DFT results

When rhombohedral Bi₂Te₃ is calculated with vdW-DF-cx, the magnetic moment is 0.00 μB/atom.

We ran r2SCAN+rVV10 on Ca2P2S6 (P21/c) and found that its magnetic moment is 0.00 μB/atom.

When CuAl₃P₂Se₂ (P-4m2) is calculated with r2SCAN+rVV10, the magnetic moment is 0.00 μB/atom.

When MnSnF₄ (P-1) is calculated with r2SCAN+U, the magnetic moment is 0.00 μB/atom.

When Sc₂(SeO₃)₂(SeO₄) (P2₁/c) is calculated with r2SCAN+rVV10, the magnetic moment is 0.00 μB/atom.

We ran r2SCAN meta-GGA on Sr₁₀MnRu₄O₂₀ (I4/mmm) (remark: the magnetic order is undecided) and found that its magnetic moment is 0.00 μB/atom.

When (NH4)4(CO3)(HCO3)2·H2O (Fmm2) is calculated with r2SCAN+rVV10, the magnetic moment is 0.00 μB/atom.

When Sr₂La₂O₅ (Cmcm) is calculated with r2SCAN meta-GGA, the magnetic moment is 0.00 μB/atom.